Computed values

compound  space group  method  remark  highest-frequency Γ mode without LO–TO splitting [cm⁻¹]
NiCu₂Al  F4̄3m  MACE-MPA-0 (machine-learned potential)  without LO-TO splitting  292
cubic Laves phase HfNi₂  -  DFT-PBEsol  without LO-TO splitting  360